Computed values

transition-state theory on PBEsol gives a single Rh adatom at an A-type step on Rh(111) with 50% Al in the edge row, at every other site (remark: the same calculation in r2SCAN+rVV10 missed its lab check on barriers; the added element's arrangement is assumed; the prefactor is assumed, and may be tenfold off) a rate per path of descending the step by exchange (25 °C) of 3e+07 s⁻¹, a rate per path of descending the step by exchange (100 °C) of 2.8e+08 s⁻¹, a rate per path of descending the step by exchange (250 °C) of 3.6e+09 s⁻¹ and a rate per path of descending the step by exchange (400 °C) of 1.5e+10 s⁻¹.

transition-state theory on RPBE with r2SCAN+rVV10's prefactor gives a single Cu adatom at a B-type step on Cu(111) with Mg in every other edge site (remark: the same calculation in r2SCAN+rVV10 missed its lab check on barriers; the adatom is metastable, as it's lower once it enters or rearranges the surface; the added element's arrangement is assumed; the prefactor is assumed, and may be tenfold off; only a scale, as the barrier is under 3 kT) a rate per path of descending the step by exchange (250 °C) of 1.4e+11 s⁻¹ and a rate per path of descending the step by exchange (400 °C) of 2.6e+11 s⁻¹.

transition-state theory on PBEsol gives a single Ir adatom at an A step (with a square microfacet), with Co in every second site of its edge, of Ir(111) (remark: the same calculation in r2SCAN+rVV10 missed its lab check on barriers; the adatom is metastable, as it's lower once it enters or rearranges the surface; the added element's arrangement is assumed; the prefactor is assumed, and may be tenfold off) a rate per path of descending the step by exchange (25 °C) of 1.5e+10 s⁻¹ and a rate per path of descending the step by exchange (100 °C) of 4.2e+10 s⁻¹.